monoclinic LiSrGdSe3 (C2/m) by HSE -> calculated minimum direct band gap 2.34 eV